{"formula": "Pb2SSe3Sn2", "sg": "Pm, no. 6", "case": "2 + 2 superlattice", "xc": "rev-vdW-DF2", "average distance from Sn to its 3 nearest neighbors [Å]": 2.823, "average distance from Pb to its 3 nearest neighbors [Å]": 2.987}